DFT results

At the r2SCAN+U level, MnMgB2O5 (P-1) shows an average on-site force constant of Mg of 159 N/m, an average on-site force constant of Mn of 153 N/m, an average on-site force constant of B of 632 N/m and an average on-site force constant of O of 359 N/m. According to r2SCAN with spin–orbit coupling, hole transport in Te2SO7 (Pmn2_1) has a Seebeck coefficient at 600 K and a carrier concentration of 1e+18 cm⁻³ of 697 uV/K, a Seebeck coefficient at 600 K and a carrier concentration of 1e+19 cm⁻³ of 499 uV/K, a Seebeck coefficient at 600 K and a carrier concentration of 1e+20 cm⁻³ of 302 uV/K and a Seebeck coefficient at 600 K and a carrier concentration of 1e+21 cm⁻³ of 115 uV/K. At the r2SCAN+U and HSE06 level, CrSO4·3H2O (Cc) shows an ε_s of 6. According to HSE06 with spin–orbit coupling, hole transport in SnAg4P10 (R3m) has a Seebeck coefficient at 300 K and a carrier concentration of 1e+18 cm⁻³ of 0 uV/K, a Seebeck coefficient at 300 K and a carrier concentration of 1e+19 cm⁻³ of 128 uV/K and a Seebeck coefficient at 300 K and a carrier concentration of 1e+20 cm⁻³ of 55 uV/K. According to DFT-r2SCAN, Ti2Ge3Si (C222_1) has a root-mean-square displacement of Ti along one axis at 298 K of 0.062 Å, a root-mean-square displacement of Ge along one axis at 298 K of 0.073 Å and a root-mean-square displacement of Si along one axis at 298 K of 0.078 Å. At the DFT-r2SCAN level, InAuMg2S4 (I-42m) shows a Kurtz–Perry effective second-harmonic generation coefficient d_KP of 0.97 pm/V, a maximum SHG coefficient d for parallel pump and harmonic polarizations of 1.32 pm/V and a Miller's delta of 0.010 pm/V. According to r2SCAN+rVV10, KNdS2 (R-3m) (at 300 K) has a median group velocity of heat-carrying phonons along the direction of highest thermal conductivity of 1.8 km/s and a median lifetime of heat-carrying phonons along the direction of highest thermal conductivity of 9.0 ps. At the DFT-r2SCAN level, Al2(CN2)3 (R-3c) shows a C–N nearest-neighbor distance of 1.22 Å and an Al–N nearest-neighbor distance of 1.98 Å. At the r2SCAN+U level, NiGeF6 (R-3) shows a root-mean-square displacement of Ni along one axis at 298 K of 0.077 Å, a root-mean-square displacement of Ge along one axis at 298 K of 0.071 Å and a root-mean-square displacement of F along one axis at 298 K of 0.100 Å. At the r2SCAN+rVV10 level, coccinite (HgI2) shows a root-mean-square displacement of Hg along one axis at 0 K of 0.050 Å and a root-mean-square displacement of I along one axis at 0 K of 0.053 Å. At the DFT-r2SCAN level, BiGeF7 (P2_1) (remark: signs depend on the cell's orientation) shows a linear electrooptic coefficient r12 (ionic term) of -1.70 pm/V, a linear electrooptic coefficient r22 (ionic term) of -1.89 pm/V, a linear electrooptic coefficient r61 (ionic term) of -1.24 pm/V, a linear electrooptic coefficient r43 (ionic term) of -0.98 pm/V, a linear electrooptic coefficient r32 (ionic term) of -0.36 pm/V and a linear electrooptic coefficient r63 (ionic term) of -0.19 pm/V. According to r2SCAN and r2SCAN+rVV10, HfP2Se6 (R3) has a refractive index for light polarized perpendicular to the c axis of 2.863 and an index of refraction for c-polarized light of 2.290. At the r2SCAN+rVV10 and r2SCAN level, BeCu2SiTe4 (I-42m) (remark: signs depend on the cell's orientation) shows a piezoelectric strain tensor component d14 of -3.8 pC/N and a piezoelectric strain tensor component d36 of -2.8 pC/N. At the DFT-r2SCAN level, AuCsF6 (R-3) shows a c_v at 298 K of 0.375 kJ/(kg K). At the r2SCAN+rVV10 level, NbOBr2 (C2) (calculated at 300 K) shows a κ_L along a of 1.5 W m⁻¹ K⁻¹, a b-direction phonon thermal conductivity k_ph of 13 W m⁻¹ K⁻¹ and a LTC along the c-axis of 10 W m⁻¹ K⁻¹. According to DFT-r2SCAN, BaBiO2I (Cmcm) (at 300 K) has a median group velocity of heat-carrying phonons along the direction of highest thermal conductivity of 1.6 km/s and a median lifetime of heat-carrying phonons along the direction of highest thermal conductivity of 11 ps.